formula  space group  method  result
Au3PSe4  I-42m  SevenNet-0 (machine-learned potential)  ΔHf -0.03 eV/atom
MgScZr  P3m1  hybrid DFT (HSE06)  lowest ω_opt(Γ) (< 0 if imaginary) 101.1 cm-1